We ran r2SCAN+rVV10//rev-vdW-DF2 on the reaction OCCH2CC(O)O* → CCH2CC(O)O* + O* on Ir(100) (remark: the same calculation in rev-vdW-DF2 missed its lab check) and found that its forward barrier E_a,fwd, referenced to the adsorbed reactant is 1.02 eV. We ran RPBE//rev-vdW-DF2 on the reaction N2H4* → NH2NH* + H* on Rh(100) and found that its forward barrier E_a,fwd, referenced to the adsorbed reactant is 0.87 eV and its transition-state energy relative to the gas-phase reactant is 0.11 eV.